Computed values

## transfer of one hydrogen atom from CH3CH(CH3)OH* to the surface, leaving CH3CH(CH2)OH*, on Ir(111) initially covered with 1.9 EtCp groups/nm², 1.61 nm² surface supercell
RPBE//rev-vdW-DF2 results
activation barrier from the adsorbed reactant: 1.40 eV

## Si2H6(a) → SiH3SiH2(a) + H(a) on Rh(211) precovered with 1.7 hexafluoroacetylacetonato ligands/nm², 1.78 nm² cell, hfac: hexafluoroacetylacetonate
r2SCAN+rVV10//rev-vdW-DF2 results
remark: the same calculation in rev-vdW-DF2 missed its lab check on clean surfaces' barriers; an adsorbed state may be short-lived; only a state on top of the layer, and a chemisorbed one may have been missed; it may split as it lands; the layer has a lower arrangement that the search missed; the search may have missed a lower arrangement of the layer; the saddle is mainly another motion than the bond's breaking; the slab's lower magnetic state isn't used
activation barrier from the adsorbed reactant: 0.00 eV

## the reaction BH3* → BH2* + H* on Mo(321) precovered with 1.8 acac per nm², 1.67 nm² cell, acac: acetylacetonate
rev-vdW-DF2 results
remark: this method missed its lab check on clean surfaces' barriers; the layer has a lower arrangement that the search missed
activation barrier from the adsorbed reactant: 0.04 eV
reverse activation barrier from the separately adsorbed products: 0.75 eV

## HCl(a) → Cl(a) + H(a) step on a tetragonal WSi2(112) slab with Si termination and a pre-existing N adlayer of 7.2 atoms per nm², 1.24 nm² surface supercell
RPBE//rev-vdW-DF2 results
remark: the surface itself rearranges; an adsorbed state may be short-lived; the saddle has no imaginary mode on a rigid slab
activation barrier from the adsorbed reactant: 0.25 eV

## SiH3CH3(ads) → CH3(ads) + SiH3(ads) on the Si-terminated (110) surface of Mo3Si at a PF3 precoverage of 3.7 nm⁻², 1.35 nm² surface supercell
optB88-vdW//rev-vdW-DF2 results
remark: the same calculation in rev-vdW-DF2 missed its lab check on clean surfaces' barriers; the layer rearranges into a higher form than its reference, and a lower one may exist
activation barrier from the adsorbed reactant: 1.22 eV
reverse activation barrier from the separately adsorbed products: 0.82 eV
energy of the transition state relative to the gas-phase reactant: 0.34 eV
energy of the transition state less that on the clean surface, both relative to the gas: 0.67 eV

## reaction Sc(cyclo[CCHCHCHCH])(Me-amd)(Cp)* → Sc(Me-amd)(Cp)* + cyclo[CCHCHCHCH]* on Sc/Si-terminated ScSi(010) (axes c < a < b), Me-amd: N,N'-dimethylacetamidinate
rev-vdW-DF2 results
remark: this method missed its lab check; an adsorbate's ring lies on the surface, and has nearly left its metal; the saddle is mainly another motion than the bond's breaking
activation barrier from the adsorbed reactant: 0.28 eV

## reaction Ru(cymene)(tmm)* → Ru(cyclo[C(CH(CH3)2)CHCHC(CH2)CHCH])(tmm)* + H* on Ru(0001) precovered with 5.0 O per nm², 1.59 nm² cell, cymene: p-cymene, tmm: trimethylenemethane
r2SCAN+rVV10//rev-vdW-DF2 results
remark: the same calculation in rev-vdW-DF2 missed its lab check on clean surfaces' barriers
activation barrier from the adsorbed reactant: 0.48 eV
energy of the transition state less that on the clean surface, both relative to the gas: 0.53 eV

## SiF3I* dissociation to SiF2I* + F* on the CoSi2(110) surface exposing both Co and Si
RPBE//rev-vdW-DF2 results
remark: the path may rise further; only an estimate, as no saddle converged; the reactant is unbound in this method, so this means little
activation barrier from the adsorbed reactant: 0.48 eV

## the reaction Al(CH2CHCH2)(C2H5)2* → Al(CH2CHCH2)(C2H5)* + C2H5* on Al-terminated Ni2Al3(10-11)
rev-vdW-DF2 results
remark: this method missed its lab check; the barrier may be too low, as DFT didn't follow the whole path
activation barrier from the adsorbed reactant: 0.26 eV
energy of the transition state relative to the gas-phase reactant: -2.07 eV

## CH2CH(CH2)NC(CH3)NC(CH2)CH2(a) → CH3CNCH(CH2)CH2(a) + CH2C(CH2)N(a) at the Al-terminated NiAl(100) surface
rev-vdW-DF2 results
remark: this method missed its lab check
activation barrier from the adsorbed reactant: 0.94 eV

## the reaction Al(CH3)3* → Al(CH3)2* + CH3* on Al-terminated RuAl(100) precovered with 2.5 Me-amd per nm², 1.61 nm² cell, Me-amd: N,N'-dimethylacetamidinate
optB88-vdW//rev-vdW-DF2 results
remark: the same calculation in rev-vdW-DF2 missed its lab check on clean surfaces' barriers; the layer rearranges into a higher form than its reference, and a lower one may exist
activation barrier from the adsorbed reactant: 0.90 eV
reverse activation barrier from the separately adsorbed products: 0.82 eV

## the reaction Ni(CH2CHCH2)(Cp)* → Ni(CH2CHCH2)* + (Cp)* on Ni-terminated δ-Ni2Si(100) (axes b < a < c)
RPBE//rev-vdW-DF2 results
remark: an adsorbate's ring lies on the surface, and has nearly left its metal; the saddle has no imaginary mode on a rigid slab
activation barrier from the adsorbed reactant: 0.19 eV